Simulation summary

intermetallic La3IrNi2Sn3(10-10) surface [P-62m], film thickness 6.4 Å | r2SCAN+rVV10 | workfunction 2.7 eV
intermetallic KLi2AcBi2 [P-3m1] | HSE06 | theoretical largest E_g near the Fermi energy 1.063 eV | theoretical HOMO-LUMO energy gap ΔE_HL 1.063 eV